First-principles data

| Formula | Space group | System | Functional | Remark | Result |
|---|---|---|---|---|---|
| rhombohedral Ca2N | R-3m | - | DFT-LDA | - | density of states within about 0.2 eV of the Fermi level 0.305 states/eV per atom; mean Fermi velocity 4.543 10⁵ m/s |
| Cd3ZnN | Pm-3m | - | SCAN | - | density of states within about 0.2 eV of the Fermi level 0.399 states/eV per atom |
| GaAl2 | I4/mmm | - | DFT (PBE) | doubtful | density of states within about 0.2 eV of the Fermi level 0.358 states/eV per atom |
| monoclinic IrPdNi2Si4 | Pm | -1% equibiaxial strain in (010) | DFT (PBEsol) | - | density of states within about 0.2 eV of the Fermi level 0.281 states/eV per atom; energy relative to the unstrained cell 1.519 meV/atom; mean in-plane stress, positive in tension -1.996 GPa |
| cubic Ag2Cu3Se4 | P-43m | +1.6% equibiaxial strain in (001) | DFT-LDA | doubtful | density of states within about 0.2 eV of the Fermi level 0.728 states/eV per atom |
| BiSb | Fm-3m | - | WC | doubtful | density of states within about 0.2 eV of the Fermi level 0.169 states/eV per atom |
| hexagonal AlPN2 | P-6m2 | - | PBEsol+D3 | - | density of states within about 0.2 eV of the Fermi level 0.380 states/eV per atom; mean Fermi velocity 5.091 10⁵ m/s |
| LiAlNb2O6 | Pmm2 | at 8 GPa | LAK | - | density of states within about 0.2 eV of the Fermi level 0.276 states/eV per atom |